Simulation summary

Within binary-encounter-Bethe (BEB) theory on Hartree-Fock orbitals with an ωB97M-V threshold, gaseous Sn(SH)4 (name: tetrakis(sulfanyl)tin) (remark: not checked against measurements) is found to have a total electron impact ionisation cross-section at 70 eV of 18.7 Å², a total electron impact ionisation cross-section at 100 eV of 17.5 Å², a total electron impact ionisation cross-section at 200 eV of 13.0 Å², a total electron impact ionisation cross-section at 500 eV of 7.21 Å² and a total electron impact ionisation cross-section at 1000 eV of 4.27 Å².

Within binary-encounter-Bethe (BEB) theory on Hartree-Fock orbitals with an ωB97M-V threshold, gaseous SiCl3(NiPr2) (name: trichloro(diisopropylamino)silane) (remark: not checked against measurements) is found to have a total electron impact ionisation cross-section at 70 eV of 28.5 Å², a total electron impact ionisation cross-section at 100 eV of 27.8 Å², a total electron impact ionisation cross-section at 200 eV of 22.0 Å², a total electron impact ionisation cross-section at 500 eV of 12.8 Å² and a total electron impact ionisation cross-section at 1000 eV of 7.73 Å².

Within binary-encounter-Bethe (BEB) theory on Hartree-Fock orbitals with an ωB97M-V threshold, gaseous AsS2 (name: arsenic disulfide) (remark: not checked against measurements; its ionization threshold is unsure) is found to have a total electron impact ionisation cross-section at 70 eV of 10.6 Å², a total electron impact ionisation cross-section at 100 eV of 9.83 Å², a total electron impact ionisation cross-section at 200 eV of 7.24 Å², a total electron impact ionisation cross-section at 500 eV of 4.00 Å² and a total electron impact ionisation cross-section at 1000 eV of 2.37 Å².

Within binary-encounter-Bethe (BEB) theory on Hartree-Fock orbitals with an ωB97M-V threshold, gaseous ZnMe2(NMe3) (name: dimethyl(trimethylamine)zinc) (remark: not checked against measurements) is found to have a total electron impact ionisation cross-section at 70 eV of 19.2 Å², a total electron impact ionisation cross-section at 100 eV of 18.9 Å², a total electron impact ionisation cross-section at 200 eV of 15.4 Å², a total electron impact ionisation cross-section at 500 eV of 9.35 Å² and a total electron impact ionisation cross-section at 1000 eV of 5.79 Å².

Within binary-encounter-Bethe (BEB) theory on Hartree-Fock orbitals with an ωB97M-V threshold, gaseous SeI3 (name: selenium triiodide) (remark: not checked against measurements) is found to have a total electron impact ionisation cross-section at 70 eV of 19.1 Å², a total electron impact ionisation cross-section at 100 eV of 17.4 Å², a total electron impact ionisation cross-section at 200 eV of 12.5 Å², a total electron impact ionisation cross-section at 500 eV of 6.83 Å² and a total electron impact ionisation cross-section at 1000 eV of 4.01 Å².

gaseous AlMe2(OEt) (name: ethoxodimethylaluminium) was studied in binary-encounter-Bethe (BEB) theory on Hartree-Fock orbitals with an ωB97M-V threshold (remark: not checked against measurements), where its total electron impact ionisation cross-section at 70 eV equals 15.5 Å², its total electron impact ionisation cross-section at 100 eV equals 15.2 Å², its total electron impact ionisation cross-section at 200 eV equals 12.0 Å², its total electron impact ionisation cross-section at 500 eV equals 7.04 Å² and its total electron impact ionisation cross-section at 1000 eV equals 4.26 Å².

Within binary-encounter-Bethe (BEB) theory on Hartree-Fock orbitals with an ωB97M-V threshold, gaseous YH3 (name: yttrium trihydride) (remark: not checked against measurements; Hartree-Fock's electronic state may differ from DFT's) is found to have a total electron impact ionisation cross-section at 70 eV of 6.79 Å², a total electron impact ionisation cross-section at 100 eV of 6.23 Å², a total electron impact ionisation cross-section at 200 eV of 4.58 Å², a total electron impact ionisation cross-section at 500 eV of 2.56 Å² and a total electron impact ionisation cross-section at 1000 eV of 1.52 Å².

gaseous Pd(OH) (name: hydroxopalladium) was studied in binary-encounter-Bethe (BEB) theory on Hartree-Fock orbitals with an ωB97M-V threshold (remark: not checked against measurements; Hartree-Fock's electronic state may differ from DFT's), where its total electron impact ionisation cross-section at 70 eV equals 7.74 Å², its total electron impact ionisation cross-section at 100 eV equals 7.80 Å², its total electron impact ionisation cross-section at 200 eV equals 6.63 Å², its total electron impact ionisation cross-section at 500 eV equals 4.15 Å² and its total electron impact ionisation cross-section at 1000 eV equals 2.58 Å².

gaseous tBu-dad (name: 1,4-di-tert-butyl-1,4-diazabutadiene) was studied in binary-encounter-Bethe (BEB) theory on Hartree-Fock orbitals with an ωB97M-V threshold (remark: not checked against measurements), where its total electron impact ionisation cross-section at 70 eV equals 28.0 Å², its total electron impact ionisation cross-section at 100 eV equals 27.6 Å², its total electron impact ionisation cross-section at 200 eV equals 22.1 Å², its total electron impact ionisation cross-section at 500 eV equals 13.0 Å² and its total electron impact ionisation cross-section at 1000 eV equals 7.92 Å².

gaseous BCl2 (name: boron dichloride) was studied in binary-encounter-Bethe (BEB) theory on Hartree-Fock orbitals with an ωB97M-V threshold (remark: not checked against measurements), where its total electron impact ionisation cross-section at 70 eV equals 7.86 Å², its total electron impact ionisation cross-section at 100 eV equals 7.55 Å², its total electron impact ionisation cross-section at 200 eV equals 5.84 Å², its total electron impact ionisation cross-section at 500 eV equals 3.35 Å² and its total electron impact ionisation cross-section at 1000 eV equals 2.01 Å².

gaseous SnH2(PH3) (name: dihydrido(phosphine)tin) was studied in binary-encounter-Bethe (BEB) theory on Hartree-Fock orbitals with an ωB97M-V threshold (remark: not checked against measurements), where its total electron impact ionisation cross-section at 70 eV equals 10.2 Å², its total electron impact ionisation cross-section at 100 eV equals 9.27 Å², its total electron impact ionisation cross-section at 200 eV equals 6.63 Å², its total electron impact ionisation cross-section at 500 eV equals 3.60 Å² and its total electron impact ionisation cross-section at 1000 eV equals 2.11 Å².

gaseous Zr(OMe)3(SMe) (name: (methanethiolato)trimethoxozirconium) was studied in binary-encounter-Bethe (BEB) theory on Hartree-Fock orbitals with an ωB97M-V threshold (remark: not checked against measurements; Hartree-Fock's electronic state may differ from DFT's), where its total electron impact ionisation cross-section at 70 eV equals 23.1 Å², its total electron impact ionisation cross-section at 100 eV equals 22.8 Å², its total electron impact ionisation cross-section at 200 eV equals 18.4 Å², its total electron impact ionisation cross-section at 500 eV equals 11.0 Å² and its total electron impact ionisation cross-section at 1000 eV equals 6.71 Å².

gaseous Ir(CO)(NO) (name: carbonyl(nitrosyl)iridium) was studied in binary-encounter-Bethe (BEB) theory on Hartree-Fock orbitals with an ωB97M-V threshold (remark: not checked against measurements; its ionization threshold is unsure; Hartree-Fock's electronic state may differ from DFT's), where its total electron impact ionisation cross-section at 70 eV equals 11.3 Å², its total electron impact ionisation cross-section at 100 eV equals 11.3 Å², its total electron impact ionisation cross-section at 200 eV equals 9.47 Å², its total electron impact ionisation cross-section at 500 eV equals 5.84 Å² and its total electron impact ionisation cross-section at 1000 eV equals 3.61 Å².

Within binary-encounter-Bethe (BEB) theory on Hartree-Fock orbitals with an ωB97M-V threshold, gaseous P(OEt)3 (name: triethoxyphosphine) (remark: not checked against measurements) is found to have a total electron impact ionisation cross-section at 70 eV of 22.5 Å², a total electron impact ionisation cross-section at 100 eV of 22.4 Å², a total electron impact ionisation cross-section at 200 eV of 18.3 Å², a total electron impact ionisation cross-section at 500 eV of 11.0 Å² and a total electron impact ionisation cross-section at 1000 eV of 6.70 Å².

Within binary-encounter-Bethe (BEB) theory on Hartree-Fock orbitals with an ωB97M-V threshold, gaseous CFBr2I (name: dibromofluoroiodomethane) (remark: not checked against measurements) is found to have a total electron impact ionisation cross-section at 70 eV of 14.6 Å², a total electron impact ionisation cross-section at 100 eV of 13.9 Å², a total electron impact ionisation cross-section at 200 eV of 10.7 Å², a total electron impact ionisation cross-section at 500 eV of 6.17 Å² and a total electron impact ionisation cross-section at 1000 eV of 3.71 Å².

Within binary-encounter-Bethe (BEB) theory on Hartree-Fock orbitals with an ωB97M-V threshold, gaseous GaMe2(SiH3) (name: dimethyl(silyl)gallium) (remark: not checked against measurements) is found to have a total electron impact ionisation cross-section at 70 eV of 13.6 Å², a total electron impact ionisation cross-section at 100 eV of 12.9 Å², a total electron impact ionisation cross-section at 200 eV of 10.1 Å², a total electron impact ionisation cross-section at 500 eV of 5.94 Å² and a total electron impact ionisation cross-section at 1000 eV of 3.65 Å².

gaseous SiH(NH2) (name: amidohydridosilicon) was studied in binary-encounter-Bethe (BEB) theory on Hartree-Fock orbitals with an ωB97M-V threshold (remark: not checked against measurements), where its total electron impact ionisation cross-section at 70 eV equals 6.60 Å², its total electron impact ionisation cross-section at 100 eV equals 6.19 Å², its total electron impact ionisation cross-section at 200 eV equals 4.67 Å², its total electron impact ionisation cross-section at 500 eV equals 2.64 Å² and its total electron impact ionisation cross-section at 1000 eV equals 1.58 Å².

gaseous IrMeF2 (name: difluoro(methyl)iridium) was studied in binary-encounter-Bethe (BEB) theory on Hartree-Fock orbitals with an ωB97M-V threshold (remark: not checked against measurements; Hartree-Fock's electronic state may differ from DFT's), where its total electron impact ionisation cross-section at 70 eV equals 9.13 Å², its total electron impact ionisation cross-section at 100 eV equals 9.41 Å², its total electron impact ionisation cross-section at 200 eV equals 8.16 Å², its total electron impact ionisation cross-section at 500 eV equals 5.17 Å² and its total electron impact ionisation cross-section at 1000 eV equals 3.23 Å².

Within binary-encounter-Bethe (BEB) theory on Hartree-Fock orbitals with an ωB97M-V threshold, gaseous GaCl2(NHtBu) (name: (tert-butylamido)dichlorogallium) (remark: not checked against measurements) is found to have a total electron impact ionisation cross-section at 70 eV of 20.8 Å², a total electron impact ionisation cross-section at 100 eV of 20.4 Å², a total electron impact ionisation cross-section at 200 eV of 16.3 Å², a total electron impact ionisation cross-section at 500 eV of 9.76 Å² and a total electron impact ionisation cross-section at 1000 eV of 6.00 Å².

Within binary-encounter-Bethe (BEB) theory on Hartree-Fock orbitals with an ωB97M-V threshold, gaseous Ga(EtCp) (name: (ethylcyclopentadienyl)gallium) (remark: not checked against measurements) is found to have a total electron impact ionisation cross-section at 70 eV of 19.3 Å², a total electron impact ionisation cross-section at 100 eV of 18.6 Å², a total electron impact ionisation cross-section at 200 eV of 14.8 Å², a total electron impact ionisation cross-section at 500 eV of 8.79 Å² and a total electron impact ionisation cross-section at 1000 eV of 5.40 Å².

gaseous Si(vinyl)4 (name: tetravinylsilane) was studied in binary-encounter-Bethe (BEB) theory on Hartree-Fock orbitals with an ωB97M-V threshold (remark: not checked against measurements), where its total electron impact ionisation cross-section at 70 eV equals 22.2 Å², its total electron impact ionisation cross-section at 100 eV equals 21.4 Å², its total electron impact ionisation cross-section at 200 eV equals 16.7 Å², its total electron impact ionisation cross-section at 500 eV equals 9.68 Å² and its total electron impact ionisation cross-section at 1000 eV equals 5.83 Å².

Within binary-encounter-Bethe (BEB) theory on Hartree-Fock orbitals with an ωB97M-V threshold, gaseous SiF2(OMe) (name: difluoro(methoxo)silicon) (remark: not checked against measurements) is found to have a total electron impact ionisation cross-section at 70 eV of 7.79 Å², a total electron impact ionisation cross-section at 100 eV of 8.09 Å², a total electron impact ionisation cross-section at 200 eV of 7.06 Å², a total electron impact ionisation cross-section at 500 eV of 4.47 Å² and a total electron impact ionisation cross-section at 1000 eV of 2.80 Å².

gaseous AsH (name: arsenic monohydride) was studied in binary-encounter-Bethe (BEB) theory on Hartree-Fock orbitals with an ωB97M-V threshold (remark: not checked against measurements), where its total electron impact ionisation cross-section at 70 eV equals 4.68 Å², its total electron impact ionisation cross-section at 100 eV equals 4.22 Å², its total electron impact ionisation cross-section at 200 eV equals 3.01 Å², its total electron impact ionisation cross-section at 500 eV equals 1.63 Å² and its total electron impact ionisation cross-section at 1000 eV equals 0.955 Å².

gaseous RuCl4 (name: ruthenium tetrachloride) was studied in binary-encounter-Bethe (BEB) theory on Hartree-Fock orbitals with an ωB97M-V threshold (remark: not checked against measurements; Hartree-Fock's electronic state may differ from DFT's; a ground state's spin is unsure), where its total electron impact ionisation cross-section at 70 eV equals 16.1 Å², its total electron impact ionisation cross-section at 100 eV equals 15.7 Å², its total electron impact ionisation cross-section at 200 eV equals 12.5 Å², its total electron impact ionisation cross-section at 500 eV equals 7.32 Å² and its total electron impact ionisation cross-section at 1000 eV equals 4.44 Å².